| Crystal | Space group | Functional | Average volume per atom [A^3/atom] |
|---|---|---|---|
| Co5PtAl2 | Amm2 | SevenNet-l3i5 (machine-learned potential) | 12.1 |